[rev-vdW-DF2//r2SCAN+rVV10] GaF3(01-12) at its sixfold site, reaction Ga* + F* + CH3OH(g) → Ga(OCH3)* + HF(g) at a top Ga atom (originally bonded to 6 F), 2.01 nm² cell (remark: not checked against measurements; a state may be metastable): reaction energy of ligand uptake = -0.27 eV
[rev-vdW-DF2//r2SCAN+rVV10] pristine rutile TiO2(110), reaction Ti(SCH3)2* + CH3SH(g) → Ti(SCH3)3* + H* (on O) at a top Ti atom (originally bonded to 5 O), 1.15 nm² cell (remark: not checked against measurements; a state may be metastable; sensitive to the slab's thickness): reaction energy of ligand uptake = -0.34 eV
[HSE06-D3(BJ)//r2SCAN+rVV10] chlorinated monoclinic HfO2(-111), with 9.2 Cl per nm², reaction Hf(tfac)2* + Cl* + Htfac(g) → Hf(tfac)3* + HCl(g) (tfac = trifluoroacetylacetonate) at a top Hf atom (originally bonded to 4 O and 3 Cl), 1.31 nm² cell (remark: not checked against measurements; crowded by its periodic images; includes the strain of a crowded layer; may include a rearrangement of the surface): reaction energy of ligand uptake = 0.14 eV
[ωB97M-V//r2SCAN+rVV10] amorphous ZrF4, reaction ZrH2* + F* + H2(g) → ZrH3* + HF(g) at a top Zr atom (originally bonded to 6 F), 1.39 nm² cell (remark: not checked against measurements; one site of one small amorphous model): reaction energy of ligand uptake = 1.89 eV